Computed values

Compound & Symmetry & Theory & Result \\
\hline
C9H9NO2S & P-1 & r²SCAN+rVV10 & electrons per atom (filled shells, C 2p) 2.9; band centre from the valence band top (filled shells, C 2p) -3.99 eV; electrons per atom (filled shells, H 1s) 0.7; band centre from the valence band top (filled shells, H 1s) -4.83 eV; electrons per atom (filled shells, O 2p) 4.8; band centre from the valence band top (filled shells, O 2p) -2.55 eV \\
Co$_2$Ni & Pnma, #62 & DFT-r2SCAN & magnetisation 1.59 T; spin polarisation at Fermi level -68 % \\
TaIrAu & Imm2 & DFT-r2SCAN & states at the Fermi level per eV per atom of its element (Ta 5d) 0.71; states at the Fermi level per eV per atom of its element (Ir 5d) 0.36; states at the Fermi level per eV per atom of its element (Au 5d) 0.069 \\
LaTaON$_2$ & P1, #1 & DFT-r2SCAN & electrons per atom (filled shells, O 2p) 4.9; band centre from the valence band top (filled shells, O 2p) -3.50 eV; electrons per atom (filled shells, N 2p) 4.1; band centre from the valence band top (filled shells, N 2p) -2.30 eV \\
Na4CuTeO6 & C2/c, #15 & DFT-r2SCAN & electron density of states mass 6.9 m_e; effective density of conduction states at 300 K 4.5e+20 per cm³; distance to the next conduction band of its spin 0.02 eV; distance to the conduction bottom of the other spin 0.72 eV; hole mass 8.9 m_e; hole density of states mass 10 m_e \\
K3InC12O12F18 & P-3 & DFT-r2SCAN & elastic constant (C15) 4.3 GPa \\
Cs$_3$ScAs$_2$ & Ibam, #72 & r²SCAN+rVV10 & electron mass (along a) 0.45 m_e; electron mass (along b) 0.55 m_e; electron mass (along c) 0.71 m_e \\
C$_9$H$_{11}$NO$_4$S & P2$_1$, #4 & r²SCAN+rVV10 & energy above hull 233 meV/atom; cohesive energy 4.72 eV/atom; density 1.56 g/cm³ \\